We ran PBEsol on Fe2AsPTe2 (P-1) and found that its average electron effective mass is 0.98 mₑ.

When KIrS2 (R-3m) is calculated with r²SCAN, the average electron effective mass is 0.42 mₑ.

We ran TASK on CuAl2AsSe2 (I-4m2, No. 119) and found that its average electron effective mass is 0.32 mₑ.

When Pb2SnGeP4 (I-4, No. 82) is calculated with HSE06, the average electron effective mass is 0.26 mₑ.

When CaBeGe (F-43m) is calculated with LDA, the average electron effective mass is 0.39 mₑ.

We ran r²SCAN on GeSn2Se2Te (P3m1) (remark: doubtful) and found that its average electron effective mass is 0.31 mₑ.

We ran PBEsol on K2CsOBr (P4/mmm, No. 123) and found that its average electron effective mass is 0.33 mₑ.

When RbTaOI2Br2 (C2, No. 5) is calculated with HSE06+D3(BJ), the average electron effective mass is 1.01 mₑ.

We ran optB88-vdW on KCaI2Br (Cmcm, No. 63) and found that its average electron effective mass is 0.68 mₑ.

When In4AlSb3As2 (Imm2, No. 44) is calculated with r²SCAN (remark: doubtful: the gap is so narrow that the bands may be inverted), the average electron effective mass is 0.02 mₑ.

We ran MVS on Na2ZrO3 (Cmmm, No. 65) and found that its average electron effective mass is 0.76 mₑ.

We ran PBEsol on Ca2Li2HfSe5 (C2/m, No. 12) and found that its average electron effective mass is 0.37 mₑ.

We ran EV93 on Sr2AgO2I (R-3m, No. 166) and found that its average electron effective mass is 0.67 mₑ.

When CaAgSb (P6_3mc, No. 186) is calculated with LAK, the average electron effective mass is 0.34 mₑ.

When Cd6Se3Te2S (P31m, No. 157) is calculated with HISS, the average electron effective mass is 0.13 mₑ.

When MgTlAlSeTe3 (P1, No. 1) is calculated with r2SCAN+D3(BJ)-ATM, the average electron effective mass is 0.35 mₑ.

We ran optB86b-vdW on ordered Sc0.5In0.5N (R-3m, No. 166) and found that its average electron effective mass is 0.71 mₑ.

When LaHBrI (P6_3mc, No. 186) is calculated with r2SCAN+rVV10, the average electron effective mass is 1.62 mₑ.

When Al6N5P (P31m, No. 157) is calculated with r²SCAN, the average electron effective mass is 0.31 mₑ.

When Li2Au2SnPbO4 (C2, No. 5) is calculated with r²SCAN, the average electron effective mass is 0.41 mₑ.

When Mg2Sb2Se3SI2 (Cm, No. 8) is calculated with LDA, the average electron effective mass is 0.28 mₑ.

We ran PBEsol on Cs2ZnSi (Cmcm) (remark: doubtful) and found that its average electron effective mass is 0.40 mₑ.

When BiAsSe3 (R3m, No. 160) is calculated with HSE06+D3(BJ), the average electron effective mass is 0.21 mₑ.

We ran r2SCAN+D3(BJ) on Al4GeSb2Te (I-42m) (remark: doubtful) and found that its average electron effective mass is 0.27 mₑ.

When ordered Hg0.25Mg0.75Se (P-43m, No. 215) is calculated with HSE06, the average electron effective mass is 0.17 mₑ.

When SnSi2Ge3 (Imm2) is calculated with HSE06, the average electron effective mass is 0.26 mₑ.

When BaZnPt2O6 (Amm2) is calculated with LDA, the average electron effective mass is 1.13 mₑ.

When Bi2S2Se (Immm) is calculated with TASK, the average electron effective mass is 0.21 mₑ.

When LaScInN3 (Imm2) is calculated with LDA (remark: doubtful: the gap is so narrow that the bands may be inverted), the average electron effective mass is 0.22 mₑ.

When ordered GeS1.5Se0.5 (Cm, No. 8) is calculated with r2SCAN+D3(BJ), the average electron effective mass is 0.60 mₑ.

When Pb3SSeTe (P3m1, No. 156) is calculated with PBEsol, the average electron effective mass is 0.12 mₑ.

When BaSrAg2S2Se (Cm, No. 8) is calculated with r²SCAN, the average electron effective mass is 0.29 mₑ.